formula; functional; remark; result
individual Ag atom on the (110) surface of Ir; transition-state theory on RPBE with PBEsol's prefactor; the same calculation in r2SCAN+rVV10 missed its lab check on barriers; "rate constant k_hop(25 °C) per path, easiest direction 2e+06 s⁻¹; rate constant k_hop(100 °C) per path, easiest direction 3.2e+07 s⁻¹; rate constant k_hop(250 °C) per path, easiest direction 7.7e+08 s⁻¹; rate constant k_hop(400 °C) per path, easiest direction 4.5e+09 s⁻¹"
individual C atom on the (100) surface of Mo; transition-state theory on PBEsol; "the same calculation in r2SCAN+rVV10 missed its lab check on barriers; probably depends on the cell's size"; "rate constant k_hop(25 °C) per path, easiest direction 8.3e-19 s⁻¹; rate constant k_hop(100 °C) per path, easiest direction 1.5e-12 s⁻¹; rate constant k_hop(250 °C) per path, easiest direction 2.1e-05 s⁻¹; rate constant k_hop(400 °C) per path, easiest direction 0.20 s⁻¹"
isolated Ta adatom on single-layer WS2; transition-state theory on rev-vdW-DF2 with r2SCAN+rVV10's prefactor; "the same calculation in r2SCAN+rVV10 missed its lab check on barriers; a closer site of lower spin may have been missed; the adatom is metastable, as it's lower once it enters or rearranges the surface"; "rate constant k_hop(25 °C) per path, easiest direction 0.84 s⁻¹; rate constant k_hop(100 °C) per path, easiest direction 320 s⁻¹; rate constant k_hop(250 °C) per path, easiest direction 280000 s⁻¹; rate constant k_hop(400 °C) per path, easiest direction 1.2e+07 s⁻¹"
isolated Pt adatom on Rh(111) under 3% biaxial tensile strain; transition-state theory on r2SCAN+rVV10 with PBEsol's prefactor; "not checked against measurements; the slab's magnetism may be an artefact; only a scale, as the barrier is under 3 kT"; rate constant k_hop(400 °C) per path, easiest direction 9.3e+10 s⁻¹
Sb adatom on bare TiN(111), Ti-terminated; transition-state theory on r2SCAN+rVV10 with rev-vdW-DF2's prefactor; "this method missed its lab check on barriers; the program warned about an electronic state; the slab's magnetism may be an artefact; only a scale, as the barrier is under 3 kT"; rate constant k_hop(400 °C) per path, easiest direction 1.1e+11 s⁻¹
single hafnium adatom on a bare AlN(10-10) surface; transition-state theory on PBEsol with r2SCAN+rVV10's prefactor; "the same calculation in r2SCAN+rVV10 missed its lab check on barriers; the adatom is metastable, as it's lower once it enters or rearranges the surface"; "rate constant k_hop(25 °C) per path, easiest direction 2.7e-09 s⁻¹; rate constant k_hop(100 °C) per path, easiest direction 5.4e-05 s⁻¹; rate constant k_hop(250 °C) per path, easiest direction 4.3 s⁻¹; rate constant k_hop(400 °C) per path, easiest direction 2300 s⁻¹"
a single Co adatom on Ru(0001) under 1.5% of biaxial compression; transition-state theory on r2SCAN+rVV10; "not checked against measurements; only a scale, as the barrier is under 3 kT"; rate constant k_hop(400 °C) per path, easiest direction 1.5e+11 s⁻¹
individual O atom on the (100) surface of W; transition-state theory on RPBE with r2SCAN+rVV10's prefactor; the same calculation in r2SCAN+rVV10 missed its lab check on barriers; "rate constant k_hop(25 °C) per path, easiest direction 23000 s⁻¹; rate constant k_hop(100 °C) per path, easiest direction 1.4e+06 s⁻¹; rate constant k_hop(250 °C) per path, easiest direction 1.4e+08 s⁻¹; rate constant k_hop(400 °C) per path, easiest direction 1.8e+09 s⁻¹"
one hydrogen atom adsorbed on a 1T-phase PtSe2 monolayer; transition-state theory on rev-vdW-DF2; "the same calculation in r2SCAN+rVV10 missed its lab check on barriers; the prefactor is assumed, and may be tenfold off"; "rate constant k_hop(25 °C) per path, easiest direction 13000 s⁻¹; rate constant k_hop(100 °C) per path, easiest direction 890000 s⁻¹; rate constant k_hop(250 °C) per path, easiest direction 1.2e+08 s⁻¹; rate constant k_hop(400 °C) per path, easiest direction 2e+09 s⁻¹"
a single Si adatom on monolayer 1T-SnS2; transition-state theory on HSE06//r2SCAN+rVV10 with r2SCAN+rVV10's prefactor; "the same calculation in r2SCAN+rVV10 missed its lab check on barriers; may depend on the cell and k-mesh"; "rate constant k_hop(25 °C) per path, easiest direction 9e+06 s⁻¹; rate constant k_hop(100 °C) per path, easiest direction 1.3e+08 s⁻¹; rate constant k_hop(250 °C) per path, easiest direction 2.8e+09 s⁻¹; rate constant k_hop(400 °C) per path, easiest direction 1.6e+10 s⁻¹"
single germanium adatom on a bare NiAl(110) surface; transition-state theory on r2SCAN+rVV10; this method missed its lab check on barriers; "rate constant k_hop(25 °C) per path, easiest direction 540000 s⁻¹; rate constant k_hop(100 °C) per path, easiest direction 1.3e+07 s⁻¹; rate constant k_hop(250 °C) per path, easiest direction 4.7e+08 s⁻¹; rate constant k_hop(400 °C) per path, easiest direction 3.4e+09 s⁻¹"
single rhenium adatom on a bare TaC(100) surface; transition-state theory on r2SCAN+rVV10; "this method missed its lab check on barriers; functionals disagree on its spin"; "rate constant k_hop(25 °C) per path, easiest direction 180000 s⁻¹; rate constant k_hop(100 °C) per path, easiest direction 3.8e+06 s⁻¹; rate constant k_hop(250 °C) per path, easiest direction 1.2e+08 s⁻¹; rate constant k_hop(400 °C) per path, easiest direction 8.4e+08 s⁻¹"